Simulation summary

PBEsol predicts that interstitial C in beta-Si3N4 [P63/m] (in the lowest form on its migration path) (remark: not checked against measurements) has a relaxation volume at charge -2, Fermi level at the top of the valence band of 8.9 Å³ and a V_rel (q = -2, E_F = CBM) of 4.6 Å³. PBE0-D3(BJ)//ωB97X-D3(BJ) predicts that the gas-phase dissociation GaMe2(OSiH3) → GaMe(OSiH3) + CH3 (remark: not checked against measurements) has a BDE(0 K) of 3.09 eV. ωB97M-V/C-PCM//B3LYP-D4 gives the breaking of the Si–O linkage by the OH⁻ ion in water for phosphosilicate glass modeled as the SiF₃-OPO(OH)₂ cluster (3 further explicit waters, etchant at 1 mol/L, associative path) (remark: this method missed its lab check) a Gibbs free energy barrier at 25 °C (largest rise from the reactants or any preceding minimum) of 28.1 kJ/mol and a log10 of the reaction rate per bond in 1/s from the Eyring equation at 25 °C with 1 M etchant of 7.9. LDA on r²SCAN+rVV10 geometries predicts that a short-circuited RhAl(001)/Al₀.₆₇Sc₀.₃₃N(0001)/RhAl(001) capacitor with a wurtzite film and Al-terminated electrodes (8 cation planes thick, ordered alloy with zigzag chains of the rarer cation, CsCl-type RhAl strained to fit the film, abrupt single-domain model) (remark: the same calculation in HSE06 missed its lab check; the electrode is strained by up to 5.3%; a band edge may be pinned at the Fermi level) has an electron Schottky barrier height with polarization pointing away from the interface of 0.19 eV, an E_C − E_F at the interface that the polarisation points towards of 1.18 eV, a hole Schottky barrier height with polarization pointing away from the interface of 2.71 eV and a p-type Schottky barrier with polarisation pointing towards the interface of 1.72 eV. r²SCAN on r²SCAN+rVV10 geometries predicts that an O atom (in C3H9OSi; bonded to C and Si; accepting an H bond from O) of the adsorbed product of the step O-H* + SiMe3(OMe) → O-SiMe2(OMe)* + CH4 on non-crystalline SiO₂ carrying 4.1 OH per nm² of surface (coverage 0.69 per nm²) (remark: one small patch, and a learned potential made the glass; the surface is metastable, as it has a lower form; the product may have lower forms) has an atoms-in-molecules (AIM) charge on O in the ground state of -1.39 e, a Bader atomic charge q(O) in the core-hole final state, hole charge counted of -0.79 e and a core-hole-induced increase in the adsorbate's Bader electron count (overestimates CT) of 0.11. r²SCAN gives interstitial-type O defect near the boundary of a SiO₂ layer on Si₃N₄ (1.9 Å into the amorphous SiO2 from interface 1, bonded to 2 Si at charge +2, bonded to 2 Si at charge -2) (remark: one site in one model; includes a wider rearrangement of the stack; the defect moves or rebonds away from this site; the same calculation in HSE06 missed its lab check) a defect level (0/-2) above E_V of a-Si₃N₄ of 1.59 eV. HSE06 ΔSCF predicts that an O atom (bonded to 2 Si at 1.59 to 1.76 Å with an angle of 162°; 2.2 Å from the defect's centre; 2.5 Å into the amorphous Si4O5N2 from the interface) at interstitial H (charge -1; 4.2 Å into the amorphous Si4O5N2 from the interface) in a stack of Si₄O₅N₂/Si(001) interface (remark: atoms' shifts narrowly missed their lab check; one small model of the interface) has an O 1s core-level shift with respect to the mean binding energy in the interior of a-Si₄O₅N₂ without the defect of -1.79 eV. r²SCAN gives the Al-S pair (Al on Cu's site and S on Cu's site) in copper (Cu) [Fm-3m, no. 225] (108-site supercell, 4.42 Å apart, on lattice sites 4.37 Å apart, sharing 2 host neighbours) a nearest S–Cu separation of 2.53 Å and an offset Δr(S) from the lattice site of 0.03 Å.